Simulation summary

substrate-free TiO2 film (tetragonal rutile, P42/mnm) with (110) orientation and 6 layers of cations, 2×1 cell, bare, doped with 1 Ce for Ti per 38 Å² cell, dopants in the second cation layer by PBEsol on r²SCAN+rVV10 geometries (remark: not checked against measurements) => solution energy (taking up fluorite CeO2 and giving off rutile TiO2) 1.869 eV per Ce, vacuum-level offset of the doped film minus that of the undoped film (dopant-side face relative to the opposite face) 0.38 eV
free-standing (101) slab of tetragonal (P42/nmc) Hf0.5Zr0.5O2 with 6 cation layers, indexed on a 3.6 × 3.6 × 5.2 Å cell, Hf and Zr in alternate planes, bare, doped with 1 Ce for Hf per 45 Å² cell, dopants in the second cation layer by one-shot HSE06 on r²SCAN+rVV10 orbitals and geometries (remark: not checked against measurements) => Ce incorporation energy per Ce (fluorite CeO2 in, monoclinic HfO2 out) 0.223 eV per Ce
unsupported (001) nanosheet comprising 6 cationic layers of m-HfO2 (P21/c), 2×1 cell, bare, doped with 1 Ce for Hf per 53 Å² cell, dopants in the middle layers by PBEsol on r²SCAN+rVV10 geometries (remark: not checked against measurements) => Ce incorporation energy per Ce (fluorite CeO2 in, monoclinic HfO2 out) 0.839 eV per Ce, absolute difference in vacuum-level step between the doped and undoped films 0.01 eV